Simulation summary

When Si-doped diamond (Fd-3m) with [Si] = 5.5×10²¹ cm⁻³ (3.12 at.% on C sites) (neutral dopants arranged periodically, fixed undoped r2SCAN cell, without spin-orbit interaction) is calculated with HSE06 on r2SCAN geometries (remark: this method missed its lab check), the calculated change in the band gap on doping (between the host-like band edges) is -0.324 eV.
When cyclo[CH(CH2CH3)CH2CH2CH2CH2] adsorbed on Ir(100) is calculated with detailed balance with unit sticking on r2SCAN+rVV10//rev-vdW-DF2 (remark: the same calculation in rev-vdW-DF2 missed its lab check on binding energies), the log10 of the desorption rate constant in s⁻¹ (200 °C) is 4.4, the log10 of the desorption rate constant in s⁻¹ (300 °C) is 6.6 and the log10 of the desorption rate constant in s⁻¹ (400 °C) is 8.1.